Calculated properties

Formula & Symmetry & Theory & Reflectivity at 450 nm [%] & Reflectivity at 550 nm [%] & Reflectivity at 633 nm [%] & Reflectivity at 650 nm [%] \\
\hline
AgMg5La6 & #65 & r²SCAN & 55 & 54 & 63 & 63 \\
Ga2RuMgSr & #123 & r²SCAN & 42 & 39 & 39 & 39 \\
Ru2CaB2 & #15 & r²SCAN & 45 & 45 & 45 & 45 \\
NiCrTi2 & #123 & r²SCAN & 52 & 48 & 50 & 51 \\
Mg3Ag4In2 & P-3m1 & r²SCAN & 76 & 69 & 65 & 64 \\
Zr2AsP & #194 & r²SCAN & 43 & 48 & 48 & 49 \\
Fe5Sc & #216 & r²SCAN & 56 & 59 & 65 & 65 \\
AuNb4C3 & #194 & r²SCAN & 53 & 57 & 61 & 62 \\
NbMo2 & Fmmm & r²SCAN & 59 & 60 & 61 & 62 \\
Al3Ga2Sr3 & #194 & r²SCAN & 51 & 55 & 54 & 52 \\
RhCo2Cr & #119 & r²SCAN & 59 & 66 & 63 & 63 \\
AlAuTi2 & #123 & r²SCAN & 44 & 45 & 51 & 52 \\
GaNiZr4 & #97 & r²SCAN & 56 & 56 & 57 & 58 \\
Ga2Ni4Sc3 & #12 & r²SCAN & 47 & 52 & 52 & 52 \\
HfRu2Zn & P4/mmm & r²SCAN & 48 & 43 & 45 & 46 \\
Tl2Pd3Se2 & #166 & r²SCAN & 38 & 36 & 39 & 40 \\
Ga2Mg3Y & #71 & r²SCAN & 61 & 63 & 61 & 60 \\
Sr2IrP & Amm2 & r²SCAN+rVV10 & 44 & 45 & 40 & 39 \\
SnY6As2Se3 & #12 & r²SCAN+rVV10 & 30 & 28 & 30 & 30 \\
Ni8La3Sr & #160 & r²SCAN & 56 & 52 & 54 & 54 \\
RuSc2P & #38 & r²SCAN & 51 & 57 & 57 & 57 \\
LaBe3P3 & Pnma & r²SCAN & 42 & 38 & 36 & 35 \\
Fe4MnTi5 & #123 & r²SCAN & 58 & 58 & 58 & 58 \\
BaAg6Ge2 & P4/mmm & r²SCAN & 59 & 62 & 57 & 57 \\
TiWP2 & Imm2 & r²SCAN & 47 & 51 & 51 & 51 \\
Al3Pt2Sc2Si & #8 & r²SCAN & 49 & 51 & 54 & 54 \\
Pd3Hf2Mg & #164 & r²SCAN & 32 & 35 & 52 & 55 \\
Ga3ThCa & #63 & r²SCAN & 53 & 53 & 52 & 52 \\
Zn2AgMg4Ba & #166 & r²SCAN & 71 & 73 & 69 & 67 \\
Pd5SrSb3 & #63 & r²SCAN & 46 & 53 & 59 & 60 \\
GaCu4La2Si3 & #115 & r²SCAN & 48 & 49 & 49 & 49 \\
AlAu6CuSr2 & #12 & r²SCAN & 56 & 59 & 60 & 61 \\